RuFeCaSiP (space group Imm2) / r²SCAN / density 5.479 g/cm³ / mean distance to the nearest neighbour 2.442 Å / mean distance from Fe to its 4 nearest neighbours 2.292 Å / mean distance from Ru to its 4 nearest neighbours 2.292 Å
ZnPdAgCa₂ (space group C2/c) / r²SCAN / density 5.345 g/cm³ / mean distance to the nearest neighbour 2.780 Å / lattice constant a 10.00 Å / lattice constant b 5.674 Å / lattice constant c 8.808 Å / β of the conventional cell 116.5 °
Ga₂B₃P₅ (space group Cm) / r²SCAN / density 3.693 g/cm³ / mean distance to the nearest neighbour 2.048 Å / lattice constant a 11.37 Å / lattice constant b 3.433 Å / lattice constant c 8.553 Å / β of the conventional cell 118.3 °
SnGeO₃ (space group R3̄) / r²SCAN+rVV10 / density 5.234 g/cm³ / mean distance to the nearest neighbour 1.995 Å / lattice constant a 5.228 Å / lattice constant c 19.25 Å / mean distance from Sn to its 3 nearest neighbours 2.070 Å / mean distance from Ge to its 3 nearest neighbours 1.976 Å
Al₈Cu₄Rh₃Co (space group Imm2) / r²SCAN / density 6.727 g/cm³ / mean distance to the nearest neighbour 2.516 Å / lattice constant a 5.052 Å / lattice constant b 8.017 Å / lattice constant c 10.21 Å / mean distance from Rh to its 14 nearest neighbours 2.740 Å
Fe₃Sr₂BaO₉ (space group P3̄m1) / r²SCAN / density 5.971 g/cm³ / mean distance to the nearest neighbour 2.087 Å / lattice constant a 5.472 Å / lattice constant c 6.693 Å / mean distance from Ba to its 12 nearest neighbours 2.753 Å / mean distance from Sr to its 12 nearest neighbours 2.726 Å
CuZnLi₅ (space group C2) / r²SCAN / density 2.550 g/cm³ / mean distance from Zn to its 12 nearest neighbours 2.777 Å
Pt₂RhCo₅V₄ (space group Cm) / r²SCAN / density 11.29 g/cm³ / mean distance to the nearest neighbour 2.519 Å / lattice constant a 7.339 Å / lattice constant b 7.138 Å / lattice constant c 5.860 Å / β of the conventional cell 108.2 °
Fe7InCN (space group F-43m) / r²SCAN / density 7.635 g/cm³ / mean distance to the nearest neighbour 2.093 Å / lattice constant a 7.734 Å / mean distance from N to its 6 nearest neighbours 1.932 Å / mean distance from C to its 6 nearest neighbours 1.935 Å
Na₂KCs₃As₂ (space group C2/m) / r²SCAN / density 3.041 g/cm³ / mean distance to the nearest neighbour 3.246 Å / lattice constant a 12.08 Å / lattice constant b 6.598 Å / lattice constant c 9.383 Å / β of the conventional cell 112.3 °
Sc₄CBiPb (space group Cmcm) / r²SCAN / density 6.636 g/cm³ / mean distance to the nearest neighbour 2.483 Å / lattice constant a 6.359 Å / lattice constant b 15.05 Å / lattice constant c 6.361 Å / mean distance from Pb to its 9 nearest neighbours 3.149 Å
Au₂AgCa₃PSb₂ (space group Amm2) / r²SCAN / density 7.170 g/cm³ / mean distance to the nearest neighbour 2.818 Å / lattice constant a 4.452 Å / lattice constant b 12.69 Å / lattice constant c 7.352 Å / mean distance from Ag to its 12 nearest neighbours 3.174 Å
Zn₄Si₃GeO₁₂ (space group Cm) / r²SCAN / density 4.039 g/cm³ / mean distance to the nearest neighbour 1.709 Å / lattice constant a 13.46 Å / lattice constant b 5.537 Å / lattice constant c 9.501 Å / β of the conventional cell 134.8 °
NbTa₃C₄ (space group Pm3̄m) / PBEsol / density 12.94 g/cm³ / mean distance to the nearest neighbour 2.222 Å / lattice constant a 4.444 Å / mean distance from Nb to its 6 nearest neighbours 2.222 Å / mean distance from Ta to its 6 nearest neighbours 2.222 Å
WTaZr₂Si₂ (space group Pmn2₁) / r²SCAN / density 9.618 g/cm³ / mean distance to the nearest neighbour 2.628 Å / lattice constant a 3.572 Å / lattice constant b 6.983 Å / lattice constant c 8.353 Å / mean distance from Zr to its 4 nearest neighbours 2.769 Å
HgZn₂MgSTe₃ (space group Amm2) / PBEsol / density 5.623 g/cm³ / mean distance to the nearest neighbour 2.548 Å / lattice constant a 4.330 Å / lattice constant b 8.534 Å / lattice constant c 12.32 Å / mean distance from Zn to its 4 nearest neighbours 2.573 Å
Sn₂Ni₄Sr₄Si₅Ge (space group Cm) / r²SCAN / density 5.401 g/cm³ / mean distance to the nearest neighbour 2.579 Å / lattice constant a 8.815 Å / lattice constant b 8.364 Å / lattice constant c 8.913 Å / β of the conventional cell 104.3 °
Pb₄CaTe₄Se (space group I4/m) / HSE06 / density 7.296 g/cm³ / mean distance to the nearest neighbour 3.128 Å / lattice constant a 10.15 Å / lattice constant c 6.443 Å / mean distance from Te to its 6 nearest neighbours 3.235 Å / mean distance from Se to its 6 nearest neighbours 3.135 Å
Mo₄BiY₃N₁₂ (space group C2) / r²SCAN / density 5.651 g/cm³ / mean distance to the nearest neighbour 1.920 Å / lattice constant a 11.03 Å / lattice constant b 9.418 Å / lattice constant c 6.196 Å / β of the conventional cell 110.3 °
Rb4K2AsBi (space group P3m1) / HSE06 / density 3.167 g/cm³ / mean distance to the nearest neighbour 3.543 Å / lattice constant a 6.267 Å / lattice constant c 10.85 Å / mean distance from K to its 3 nearest neighbours 3.746 Å / mean distance from Rb to its 3 nearest neighbours 3.698 Å
Sb₂AsTeSe (space group C2/m) / r²SCAN+D3(BJ) / density 6.127 g/cm³ / mean distance to the nearest neighbour 2.660 Å / lattice constant a 11.57 Å / lattice constant b 4.093 Å / lattice constant c 13.14 Å / β of the conventional cell 113.9 °
Ga₂AlInAs₂Sb₂ (space group Cm) / r²SCAN / density 5.145 g/cm³ / mean distance to the nearest neighbour 2.542 Å / lattice constant a 15.71 Å / lattice constant b 4.247 Å / lattice constant c 7.351 Å / β of the conventional cell 117.4 °
Sr₂Sb₂O₇ (space group Cmc2₁) / r²SCAN / density 5.721 g/cm³ / mean distance to the nearest neighbour 2.046 Å / lattice constant a 3.964 Å / lattice constant b 27.35 Å / lattice constant c 5.684 Å / mean distance from Sb to its 6 nearest neighbours 1.999 Å
TaScCa₂O₆ (space group Fm3̄m) / HSE06 / density 5.193 g/cm³ / mean distance to the nearest neighbour 2.143 Å / lattice constant a 8.012 Å / mean distance from Ca to its 12 nearest neighbours 2.833 Å